Calculated properties

iron (R-3m) | r²SCAN | interband imaginary permittivity ε″ at 0.5 eV 50 | interband imaginary permittivity ε″ at 0.75 eV 33 | interband imaginary permittivity ε″ at 1 eV 19 | interband imaginary permittivity ε″ at 1.25 eV 15 | interband imaginary permittivity ε″ at 1.5 eV 17 | interband imaginary permittivity ε″ at 2 eV 20
tricobalt nitride (P6322) | r²SCAN | g(E_F) 0.43 per eV per atom
VEu2O4 (C2/m) | r2SCAN+U | reflectivity at 450 nm 14 % | reflectivity at 550 nm 11 % | reflectivity at 633 nm 8 % | reflectivity at 650 nm 7 %
K6SbO5Br (F-43m) | r2SCAN+rVV10 | Sb–O nearest-neighbor distance 1.88 Å | K–O nearest-neighbor distance 2.57 Å | K–Br nearest-neighbor distance 3.84 Å
Hf2ScAs3 (C2/m) | r²SCAN | interband imaginary permittivity ε″ at 0.5 eV 44 | interband imaginary permittivity ε″ at 0.75 eV 21 | interband imaginary permittivity ε″ at 1 eV 15 | interband imaginary permittivity ε″ at 1.25 eV 13 | interband imaginary permittivity ε″ at 1.5 eV 11 | interband imaginary permittivity ε″ at 2 eV 10
SnNb2O6 (C2/c) | r²SCAN | stiffness coefficient c11 199 GPa | stiffness coefficient c12 85.1 GPa | stiffness coefficient c13 65.2 GPa | stiffness coefficient c22 201 GPa | stiffness coefficient c23 80.8 GPa | stiffness coefficient c33 187 GPa
CuMn2P3O12 (P-1) | r2SCAN+U | m_e* 5.20 m₀
Rh3Dy2Si5 (Ibam) | r²SCAN (remark: 4f levels left out) | calculated bandgap 0.00 eV
Pd4FeV (Pmmm) | r²SCAN | local magnetic moment on V -1.48 μB | local magnetic moment on Fe 3.42 μB
CuGeF5 (Immm) | r²SCAN | number of 3d electrons per copper atom in filled states 9.8 | band center ε_3d − E_VBM of occupied Cu states -0.53 eV | number of 4s electrons per germanium atom in filled states 0.5 | band center ε_4s − E_VBM of occupied Ge states -11.98 eV | number of 4p electrons per germanium atom in filled states 0.7 | band center ε_4p − E_VBM of occupied Ge states -9.11 eV
LaTaNbIr2 (I-4m2) | r²SCAN | number of 4d electrons per niobium atom in filled states 4.2 | niobium 4d band centre (filled states only, Fermi level at zero) -2.95 eV | number of 5d electrons per iridium atom in filled states 7.8 | iridium 5d band centre (filled states only, Fermi level at zero) -3.77 eV
PbNpZrO6 (P-31c) | r²SCAN | hole effective mass in the ab plane 5.3 m₀ | hole effective mass along the c axis 1.6 m₀
Ni6Ca2GeC (R-3m) | r²SCAN | electric field gradient (EFG) V_zz at calcium nuclei 0.32 ×10²¹ V/m² | asymmetry parameter of the electric field gradient at Ca 0.00 | modulus of the calcium nuclear quadrupole coupling e²Qq/h 0.311 MHz | highest zero-field quadrupole resonance frequency of the Ca nuclei 0.067 MHz | electric field gradient (EFG) V_zz at nickel nuclei -0.53 ×10²¹ V/m² | asymmetry parameter of the electric field gradient at Ni 0.92
C19H13BF2N2O2 (Cc) | r2SCAN+rVV10 | average QTAIM atomic volume of C 10.2 Å3 | average QTAIM atomic volume of H 6.6 Å3 | average QTAIM atomic volume of B 1.1 Å3 | average QTAIM atomic volume of O 14.7 Å3 | average QTAIM atomic volume of N 11.2 Å3 | average QTAIM atomic volume of F 16.4 Å3
K3CaAs2O8 (C2/m) | r²SCAN | m_e* 4.50 m₀
InZnAu4Sc2 (R-3m) | r²SCAN | E_form -0.66 eV per atom